At the v2-sregTM level, trigonal PtCoNi intermetallic [P3m1, #156] shows a DOS near E_F (about ±0.2 eV) of 1.075 states/eV per atom, a spin polarization near the Fermi level of -66.61 % and a maximum atom-resolved spin moment of 1.939 Bohr magnetons. According to GGA-PBEsol, tetragonal scandium disilicide [I4/mmm, #139] has a DOS near E_F (about ±0.2 eV) of 0.985 states/eV per atom, an average v_F of 4.105 10⁵ m/s and a total-energy difference E − E_Cmcm of 234.0 meV atom⁻¹. At the GGA-PBEsol level, orthorhombic EuZnIn intermetallic [Imm2, #44] ((001)-plane biaxial strain: +1.6%) (remark: doubtful) shows a DOS near E_F (about ±0.2 eV) of 1.720 states/eV per atom. According to TM, rhombohedral Hf6NO [R-3, #148] has a DOS near E_F (about ±0.2 eV) of 0.459 states/eV per atom. According to WC, tetragonal WRu8 intermetallic [I4/mmm, #139] has a DOS near E_F (about ±0.2 eV) of 1.085 states/eV per atom. At the DFT-LDA level, WAu5 [P-62m] shows a DOS near E_F (about ±0.2 eV) of 0.604 states/eV per atom. At the WC level, tetragonal Au3In4Sn intermetallic [P4mm, #99] (remark: doubtful) shows a DOS near E_F (about ±0.2 eV) of 0.385 states/eV per atom. According to HISS, HfCr3C2N2 [R-3m] (remark: not the ground state) has a DOS near E_F (about ±0.2 eV) of 0.210 states/eV per atom, a spin polarization near the Fermi level of 88.85 % and a maximum atom-resolved spin moment of 2.760 Bohr magnetons. At the rev-vdW-DF2 level, Fe3In [P63/mmc] (spins parallel) shows a DOS near E_F (about ±0.2 eV) of 0.624 states/eV per atom, a spin polarization near the Fermi level of -41.83 % and a maximum atom-resolved spin moment of 2.248 Bohr magnetons. At the BEEF-vdW level, orthorhombic NiZr3Ge2Si2 [Pmm2, #25] (at 10 GPa) shows a DOS near E_F (about ±0.2 eV) of 0.391 states/eV per atom. At the HSE12s level, orthorhombic MoPt2 intermetallic [Immm, #71] (at 12 GPa) shows a DOS near E_F (about ±0.2 eV) of 0.474 states/eV per atom and an average v_F of 6.658 10⁵ m/s. At the DFT-LDA level, Fe5GaAl4 [P4/mmm] shows a DOS near E_F (about ±0.2 eV) of 1.113 states/eV per atom, a spin polarization near the Fermi level of -65.84 % and a maximum atom-resolved spin moment of 0.737 Bohr magnetons. According to r2SCAN+D3(BJ), orthorhombic titanium molybdenum germanide (Ti2MoGe6) [C222, #21] (constrained to the V2MoGe6 lattice) has a DOS near E_F (about ±0.2 eV) of 0.284 states/eV per atom. According to r²SCAN, rhombohedral PdAgSn6 intermetallic [R-3, #148] (constrained to the NiAgSn6 lattice) has a DOS near E_F (about ±0.2 eV) of 0.407 states/eV per atom. At the r2SCAN+rVV10 level, V3Mo2Cr4 [P-3m1] (+4.5% shear strain between [1-100] and [11-20]) shows a DOS near E_F (about ±0.2 eV) of 0.551 states/eV per atom. At the mTASK level, TiRh4Al5 [P4/mmm] shows a DOS near E_F (about ±0.2 eV) of 0.275 states/eV per atom.